DFT results

crystal  space group  case  method  calculated band gap [eV]
IrNb₅  Cmmm  at p = 8 GPa  PBEsol  0.00
Ir₂NpGe₂  I4/mmm  -  HSE06  0.00
cubic double perovskite TaPb₂ScO₆  -  at p = 6 GPa  HSE06  3.66
Cu₂Zn₃O₅  Immm  -  PBEsol  0.00